DFT results

formula & symmetry & system & theory & volume [Å^3/atom] \\
\hline
IrCuAl₂ & P4/mmm, tetragonal & - & DFT (r2SCAN) & 13.2 \\
Na₂ClF & P4/mmm, tetragonal & - & BLYP & 19.4 \\
CsO3Br & R3m & - & DFT-PBE & 22.7 \\
GeSi₃ & P3m1, trigonal & +0.8% (0001) biaxial strain & DFT-PBEsol & 21.0 \\
B1 CaSe & - & under 3 GPa & DFT (r2SCAN) & 24.9 \\
rock-salt SrTe & - & - & DFT (LDA) & 34.7 \\
RuIrGeV & P4mm, tetragonal & - & DFT (r2SCAN) & 13.7 \\
cubic Mg₂Ge & - & - & PET-OMAD-S (machine-learned potential) & 21.4 \\